Q: What does DD-r2SCAN give for Ga(Si)–Sn(Si) in diamond cubic silicon (total spin moment of 1 μB in the 0 charge state and 0 μB in the -1 charge state) (remark: the pair isn't bound at some charges; from an extrapolated curve; such values missed their lab check)?
A: The relaxation energy (charge 0, from the geometry of charge -1) is 0.10 eV and the Huang Rhys factor (charge 0, from the geometry of charge -1) is 4.5.

Q: What does HISS give for C on O's site next to Sn on Hf's site in monoclinic HfO2 (P21/c) (on the O site with 3 Hf neighbours at a mean 2.08 Å, net spin 0 μB at charge +2 and 1 μB at charge +1, in a metastable form at charge +2) (remark: a lower electronic state was found; one charge is never the lowest (negative U); such values missed their lab check)?
A: The relaxation energy (charge +2, from the geometry of charge +1) is 1.39 eV, the Huang Rhys factor (charge +2, from the geometry of charge +1) is 36, the effective phonon energy (charge +2, along the +2/+1 configuration coordinate) is 34 meV, the relaxation energy (charge +1, from the geometry of charge +2) is 1.42 eV, the Huang Rhys factor (charge +1, from the geometry of charge +2) is 37 and the effective phonon energy (charge +1, along the +2/+1 configuration coordinate) is 34 meV.

Q: What does DD-r2SCAN give for Pb(Al) in alpha-aluminum oxide (No. 167) (total spin moment of 1 μB in the 0 charge state and 0 μB in the -1 charge state) (remark: such values missed their lab check)?
A: The relaxation energy (charge 0, from the geometry of charge -1) is 1.35 eV, the Huang Rhys factor (charge 0, from the geometry of charge -1) is 28, the effective phonon energy (charge 0, along the 0/-1 configuration coordinate) is 39 meV, the relaxation energy (charge -1, from the geometry of charge 0) is 1.45 eV, the Huang Rhys factor (charge -1, from the geometry of charge 0) is 31 and the effective phonon energy (charge -1, along the 0/-1 configuration coordinate) is 39 meV.